Task: estimate the HISS result for a NH-decorated O vacancy near the interface of monoclinic HfO$_{2}$(001) on an amorphous SiO$_{2}$ layer (0.7 Å into the monoclinic HfO2 from interface 1) (remark: one site in one model; a metastable level in HSE06; the passivant doesn't stay bonded at the defect; the same calculation in HSE06 missed its lab check).
Answer: thermodynamic transition level ε(-1/-2) referenced to the valence band maximum of monoclinic HfO$_{2}$ 5.29 eV